First-principles data

complex formation equilibrium [Ga(H₂O)₆]³⁺ + C₄H₂O₄²⁻ ⇄ [Ga(C₄H₂O₄)(H₂O)₄]⁺ + 2 H₂O in aqueous medium, ligand, in any protonation state: maleate
functional: LC-ωPBE-D3(BJ)/SMD//B3LYP-D4 with no outer waters
remark: the same calculation in ωB97M-V/SMD missed its lab check; the method's mean absolute error on like measurements is 8.8 log units
log10 of the binding constant at 25 °C: 21.8

the aqueous equilibrium [Pt(H2O)4]²⁺ + C6H5N3 ⇌ [Pt(C6H5N3)(H2O)3]²⁺ + H2O, ligand, in any protonation state: benzotriazole
functional: LC-ωPBE-D3(BJ)/SMD//B3LYP-D4 with no outer waters
remark: the same calculation in ωB97M-V/SMD missed its lab check; the method's mean absolute error on like measurements is 8.8 log units
log10 of the binding constant at 25 °C: 12.6